r2SCAN+rVV10 on rescaled PBEsol geometries gives an atomic B adsorbate on the (100)-oriented surface of Cu (space group Fm-3m) (unreconstructed vicinal (9 -1 1) surface, steps along [011], 11.4 Å terraces, one B per 7.6 Å of step, B at the step bonded to 2 step-edge Cu, 2 terrace Cu and 1 subsurface Cu) (remark: not checked against measurements) an energy relative to the most stable terrace site of 0.09 eV.

PBEsol predicts that an atomic Cl adsorbate on the (110)-oriented surface of AlNi (space group Pm-3m) (unreconstructed vicinal (5 4 -1) surface, step along [1-11], 10.5 Å terraces, one Cl per 9.9 Å of step, Cl at mid-terrace bonded to 1 terrace Ni and 2 terrace Al) (remark: not checked against measurements) has an energy relative to the most stable terrace site of 0.05 eV.